Calculated properties

| Crystal | Case | Functional | Force pulling the Pd back (at 159.88 fs) [eV/Å] | Force pulling the Pd back (at 207.88 fs) [eV/Å] |
|---|---|---|---|---|
| bare Pd(111) slab | recoil ejection of Pd from the surface, single trajectory, 5.729 eV recoil of the topmost Pd atom along the outward surface normal, 9 Pd–Pd bonds to the substrate, cell area 0.79 nm², T = 0 K | r2SCAN molecular dynamics | 0.75 | 0.36 |